bixbyite In₂O₃ (space group No. 206), pair made of N incorporated on the O sublattice and N incorporated on the O sublattice (NO–NO), charge +3, spin 1/2, about C1 symmetry, nucleus: In with 5 O at 2.08 to 2.17 Å, 2.75 Å from the atom with the most spin by DD-PBE0 on HSE06 geometries → indium-115 quadrupole coupling constant eQV_zz/h 232 MHz, spin-up minus spin-down electron count in the atom's Voronoi cell 0.005 electrons
reaction C₂F₂(g) → 2 CF(g), parent molecule: difluoroacetylene by PBE0-D3(BJ)//ωB97X-D3(BJ) (remark: not checked against measurements) → energy required to break the bond at T = 0 K 5.08 eV
clean Ta(110), reaction HfCl4 → HfCl2* + Cl* + Cl* (in which further bonds part too), 1.23 nm² of surface per supercell by optB88-vdW//r²SCAN+rVV10 (remark: r2SCAN+rVV10 missed its lab check on barriers; a higher saddle may lie on the way) → transition-state energy referenced to the reactants at infinite separation -2.76 eV, largest barrier from a minimum on the path itself 0.04 eV
gas-phase reaction Ti(MeCp)(OEt)3 → Ti(MeCp)(OEt)2 + OEt by r²SCAN-D4//PBE0-D3(BJ) (remark: not checked against measurements) → bond dissociation energy at 298 K (as an enthalpy) 362.4 kJ/mol
alpha-quartz O₂Si, pair made of Al incorporated on the Si sublattice and F in an interstitial position (Al_Si–Fᵢ), charge -1, spin 1/2, about C1 symmetry, nucleus: F with 1 Si at 1.75 Å and 1 O at 1.99 Å, part of the defect, 1.99 Å from the atom with the most spin by hybrid DFT (HSE06) (remark: in a test radical the isotropic part was over 25% off the all-electron value) → principal fluorine-19 hyperfine coupling closest to zero -183 MHz, principal value of A(¹⁹F) with the second-largest magnitude -187 MHz, ¹⁹F principal hyperfine coupling constant (largest in magnitude) 1286 MHz, AFC^core(¹⁹F) -348 MHz
Ir (space group No. 225), In solute atom at an Ir lattice site, coherent TB on (111), by DFT (r2SCAN) (remark: this method missed its lab check) → Δγ per 1% of sites (dilute random solution estimate) -6.5 mJ/m²
clean W(110), bis(cyclopentadienyl)dimethylhafnium adsorbed on a full inhibitor layer of butylphosphonic acid (bound by BuPO3H2 → PC4H10O3* + ½ H2; 5.4 per nm²), 1.48 nm² surface unit cell, gas-phase pressure of 10 Pa by transition-state theory on optB88-vdW//r²SCAN+rVV10 (remark: not checked against measurements; with estimated vibrations) → base-10 logarithm of the equilibrium fractional coverage of the intact adsorbate at 250 °C, without reactions -7.3
amorphous In-Ga-Zn oxide (In:Ga:Zn = 2:3:1), Ga atom (bonded to 5 O; 3.05 Å from the defect) at interstitial H (charge +1; as a hydroxyl; nearest metals Ga at 2.4 Å, Ga at 2.7 Å, In at 2.7 Å, Zn at 2.8 Å and Ga at 2.9 Å) by DFT (r2SCAN) (remark: such values missed their lab check; a learned potential made the glass) → ⁷¹Ga quadrupole coupling C_Q (eQV_zz/h) 19.3 MHz, asymmetry parameter η of the electric field gradient tensor 0.04
reaction GeF₄(thf)(g) + e⁻ → GeF₄⁻(g) + THF(g), thf: tetrahydrofuran by PBE0-D3(BJ)//ωB97X-D3(BJ) (remark: not checked against measurements) → thermochemical threshold Eth(0 K) -0.96 eV
silylation channel of the gas-phase TaF₅ + SiH₄ reaction leading to Ta(SiH₃)F₄ + HF by PW6B95-D3(BJ)//ωB97X-D3(BJ) (remark: not checked against measurements) → ΔH_rxn at 298 K 168.9 kJ/mol
CH₃NC(CH₃)NCH(a) → CH₃NC(CH₃)N(a) + CH(a) at the Al-terminated RuAl(100) surface by rev-vdW-DF2 (remark: this method missed its lab check) → activation barrier relative to the adsorbed reactant 1.03 eV
decomposition of surface-bound CF₄ to surface-bound CF₃ and fluorine adatom on Cu(111) by r²SCAN+rVV10//rev-vdW-DF2 (remark: the same calculation in rev-vdW-DF2 missed its lab check) → activation barrier relative to the adsorbed reactant 1.75 eV, TS energy vs. gas-phase reactant 1.55 eV